Simulation summary

Crystal; Symmetry; Functional; Calculated direct–fundamental quasiparticle gap difference (G₀W₀, electron–hole interaction neglected) [eV]
cristobalite-like boron phosphate; -; G0W0@r²SCAN; 0.22
GaGeO3; P-31m, #162; G0W0@r²SCAN; 0.07